formula  symmetry  system  lab value  theory  result
Mo3Pd25In4  Pm-3m  -  -  r²SCAN  formation energy -0.26 eV/atom
Mn₂Ni₃Ga(1 1 6)  I4/mmm  -  -  r²SCAN  adsorption energy of O by r2SCAN -0.71 eV; adsorption energy of C by r2SCAN 2.26 eV; adsorption energy of C less that of O by r2SCAN 2.97 eV
ZnBePN₃  Cc  -  -  HSE06  computed least direct gap 6.40 eV
Pb₄Nb₃Se₆(0001)  P31m  -  -  r2SCAN+rVV10  surface energy 0.25 J/m2
HgBeF4  I41/amd  -  -  r²SCAN  density 6.29 g/cm³; energy above competing phases 18 meV/atom; cohesive energy 3.84 eV/atom
CaCu5-type LaNi₅  -  -  density 8.3 g/cm³ (298 K, as-cast)  r²SCAN  density 8.56 g/cm³; energy above competing phases -33 meV/atom; cohesive energy 4.77 eV/atom; states at Fermi level 0.70 per eV per atom
NbCoAl  Cmcm  -  -  PBEsol  shear modulus 95 GPa; Young's modulus 247 GPa
Na23Nb8O32  Cm  -  -  HSE06  computed band gap 1.93 eV
PbSnGe₂Se₄  Pm  -  -  HSE06  computed least direct gap 1.58 eV; computed band gap with spin-orbit coupling 1.01 eV
AgAl(CO₃)(OH)₂  Imma  -  -  r2SCAN+rVV10  formation energy -1.66 eV/atom
Co₅Ni₃B₄  Amm2  -  -  r²SCAN  formation energy -0.20 eV/atom
HgSbP  P3m1  -  -  r2SCAN+rVV10  magnetic moment 0.00 μB/atom
Li₇Zr₄N₇  P3m1  -  -  r²SCAN  bulk modulus 132 GPa
Ru₆PdPt₆Au₈  C2/m  -  -  r²SCAN  bulk modulus 217 GPa
Ga₂(CN₂)₃  R3̄c  -  -  r²SCAN  magnetic moment 0.00 μB/atom
Cs2Ba4Sc20Hf2Ge6N17  I4/mmm  -  -  PBEsol  formation energy -1.53 eV/atom
IrPt₈Zn₂Al(1 1 1)  P4/mmm  -  -  r²SCAN  surface energy 1.92 J/m2
Na₂Cd(0001)  P6₃/mmc  -  -  r2SCAN+rVV10  surface energy 0.36 J/m2
Ga9Al7O24  Pm  -  -  r²SCAN  volume 9.9 Å³/atom
Cs₁₂Ag₅BiAuTa₅Te₂₀Se₄  C2  -  -  r²SCAN  formation energy -0.81 eV/atom
SrCa₂O₃  I4/mmm  -  -  HSEsol  computed least direct gap 4.95 eV; computed band gap with spin-orbit coupling 4.88 eV; density 4.10 g/cm³; energy above competing phases 38 meV/atom
NiTi2O5  Cmcm  -  -  HSE06  computed band gap 3.40 eV
Y₃CTe(2 1 0)  Pm3̄m  -  -  r2SCAN+rVV10  surface energy 0.92 J/m2
KSb  P3₂21  -  -  HSE06+D3  magnetic moment 0.00 μB/atom
β-CuSCN  P6₃mc  -  -  r²SCAN  formation energy 0.14 eV/atom
Ag₂S  P2₁2₁2₁  -  -  r²SCAN  bulk modulus 60 GPa
AuSi₇(P₂O₇)₈  P1̄  -  -  r²SCAN  density 3.18 g/cm³; energy above competing phases 28 meV/atom
NiMo17S36  Amm2  no spin  -  HSE06+D3  volume 16.6 Å³/atom
In₂Ti₃N₄  P3̄m1  -  -  LDA  bulk modulus 156 GPa
Ta₃W₅Mo₄  C2/m  -  -  PBEsol  magnetic moment 0.00 μB/atom
BaHgZn3Te5  P213  -  -  HSE06  computed least direct gap 1.45 eV
Ba₇Ag₈C₃₂  Pmmm  -  -  r2SCAN+rVV10  volume 16.8 Å³/atom